Computed values

We ran LC-ωPBE-D3(BJ)/SMD//B3LYP-D4 on the aqueous oxidation of the Si-Si bond of Si(OH)3-SiH2CH3 (a cluster model of carbon-doped silicon) by peracetic acid (3 further explicit waters, etchant at 1 mol/L, multistep oxidation) (remark: this method missed its lab check) and found that its complexation free energy at 25 °C (reactant complex minus separated reactants) is 25.0 kJ/mol, its ΔG<sub>TS1</sub> referenced to the separate reactants (Si–O bond making and H transfer, T = 25 °C) is 74.0 kJ/mol, its ΔG of the first intermediate (adduct) vs. separated reactants at 25 °C is 69.6 kJ/mol, its second-intermediate free energy referenced to the free reactants (adduct, 25 °C) is 50.7 kJ/mol, its ΔG of TS3 relative to separated reactants (Si–O formation, Si–Si and O–O scission, H transfer, 25 °C) is 90.9 kJ/mol and its G<sub>rel</sub> of the product complex (25 °C, reference: infinitely separated reactants) is -540.5 kJ/mol. We ran PBE0-D3(BJ)/SMD//B3LYP-D4 on Ge–Ge bond scission by OH⁻ in water for the germanium model cluster Ge(GeH<sub>3</sub>)<sub>2</sub>F–GeH<sub>3</sub> (3 additional explicit water molecules, 1 M etchant, associative mechanism) (remark: this method missed its lab check) and found that its complexation free energy at 25 °C (reactant complex minus separated reactants) is 28.1 kJ/mol, its ΔG of the first intermediate (adduct) vs. separated reactants at 25 °C is -0.6 kJ/mol, its Gibbs free energy of the second intermediate (bond cleaved, new group on the central atom) relative to the separated reactants at 25 °C is 66.4 kJ/mol, its G(TS3, H transfer) − G(isolated reactants) at 25 °C is 82.9 kJ/mol and its G<sub>rel</sub> of the product complex (25 °C, reference: infinitely separated reactants) is 20.2 kJ/mol. We ran ωB97M-V/SMD//B3LYP-D4 on aqueous-phase HF<sub>2</sub>⁻ attack cleaving the B–O linkage of a B(OH)<sub>2</sub>-OSi(OH)<sub>3</sub> cluster representing borosilicate glass (4 additional explicit water molecules, 1 M etchant, associative mechanism) (remark: this method missed its lab check) and found that its complexation free energy at 25 °C (reactant complex minus separated reactants) is 5.0 kJ/mol, its ΔG<sub>TS1</sub> referenced to the separate reactants (B–F bond making and H transfer, T = 25 °C) is 37.4 kJ/mol, its free energy ΔG of the reaction intermediate referenced to infinitely separated reactants (adduct, 25 °C) is -0.3 kJ/mol, its Gibbs free energy of TS2 (B–O bond cleavage with H transfer) relative to the separated reactants at 25 °C is 31.7 kJ/mol and its G<sub>rel</sub> of the product complex (25 °C, reference: infinitely separated reactants) is 13.3 kJ/mol. We ran LC-ωPBE-D3(BJ)/SMD//B3LYP-D4 on aqueous acid attack by H<sub>3</sub>O⁺ on cluster-modeled Ga<sub>2</sub>O<sub>3</sub> (GaF<sub>2</sub>(H<sub>2</sub>O)-OGa(OH)<sub>2</sub>(H<sub>2</sub>O)) with hydrolytic Ga-O bond rupture (3 more waters included explicitly, 1 mol dm⁻³ etchant, proceeds by hydrolysis) (remark: this method missed its lab check; includes the metal's uptake of water; the metal may hold too few waters; forms with a further bridge, which can be much lower, were left out) and found that its complexation free energy at 25 °C (reactant complex minus separated reactants) is -24.8 kJ/mol and its G<sub>rel</sub> of the product complex (25 °C, reference: infinitely separated reactants) is -12.8 kJ/mol. We ran PBE0-D3(BJ)/SMD//B3LYP-D4 on Si–O bond cleavage in the gallium silicate cluster model SiF<sub>3</sub>–OGa(OH)<sub>2</sub>(H<sub>2</sub>O) by F⁻ in aqueous solution (3 additional explicit water molecules, 1 M etchant, associative mechanism) (remark: this method missed its lab check; includes the metal's uptake of water; the metal may hold too few waters; forms with a further bridge, which can be much lower, were left out) and found that its complexation free energy at 25 °C (reactant complex minus separated reactants) is -16.2 kJ/mol, its relative Gibbs energy of TS1 (Si-F formation, 25 °C, separated reactants taken as zero) is 3.2 kJ/mol, its ΔG of the first intermediate (adduct) vs. separated reactants at 25 °C is -31.9 kJ/mol, its G<sub>rel</sub> of the 2nd TS (H transfer, 25 °C, reference: reactants at infinite separation) is -24.3 kJ/mol, its second-intermediate free energy referenced to the free reactants (adduct, 25 °C) is -27.1 kJ/mol and its G<sub>rel</sub> of the 3rd TS (Si-O bond-forming step, T = 25 °C, zero at separated reactants) is -4.9 kJ/mol. We ran DLPNO-CCSD(T)/CBS//B3LYP-D4 plus ωB97M-V/SMD solvation on wet-chemical Si-H bond oxidation by aqueous H<sub>2</sub>O<sub>2</sub> in a SiH(SiH<sub>3</sub>)<sub>2</sub>-H cluster representing silicon (multistep oxidation in 1 M etchant with 2 extra explicit solvent waters) (remark: this method missed its lab check) and found that its complexation free energy at 25 °C (reactant complex minus separated reactants) is 31.1 kJ/mol, its relative Gibbs energy of TS1 (Si-O formation, 25 °C, separated reactants taken as zero) is 128.5 kJ/mol, its free energy ΔG of the reaction intermediate referenced to infinitely separated reactants (adduct, 25 °C) is 123.7 kJ/mol, its free energy of the second transition state (formation of the H-O bond with cleavage of the Si-H and O-O bonds) with respect to the isolated reactants at 25 °C is 144.2 kJ/mol and its G<sub>rel</sub> of the product complex (25 °C, reference: infinitely separated reactants) is -398.1 kJ/mol.